Calculated properties

- hexagonal Hf₆SnBi₂ (P-62m): PET-OMat-S (machine-learned potential) softest optical mode frequency at q = 0 (negative if unstable) 47.45 1/cm
- tetragonal Cu₄AgAl₅ (P4/mmm), +2.4% uniaxial strain along [110]: PET-OMAD-S (machine-learned potential) strain energy per atom 3.671 meV per atom, uniaxial stress (+ tensile, − compressive) 3.199 GPa
- MgAgAs-type TiPtGe, +2.4% biaxial strain in the (110) plane: MS2 (remark: doubtful) me* 0.56 m0
- CsUO3Br (P21/m), +3% uniaxial strain along [010], other dimensions held: DFT-PBEsol softest optical mode frequency at q = 0 (negative if unstable) 25.58 1/cm, ⟨ε∞⟩ 3.725, direction-averaged n(0) 1.930
- rhombohedral Fe₆Si (R-3m), at 2.5 GPa: DFT (LDA) net spin moment 1.6 μB per atom
- orthorhombic Fe₇Ni (Pmmm), -1.5% biaxial strain in the (001) plane: EAM (force field) strain energy per atom 6.541 meV per atom, average in-plane stress (σxx + σyy)/2 (tensile > 0) -6.258 GPa
- hexagonal Fe₃Ir (P6₃/mmc), +3% biaxial strain in the (0001) plane, other dimensions held: WC density of electronic states g(E) within roughly 0.2 eV on either side of the Fermi level 1.346 states/eV per atom
- trigonal ordered PbCd₂S₀.₅Se₂.₅ (P3m1): DFT-PBEsol calculated energy band gap 0.7 eV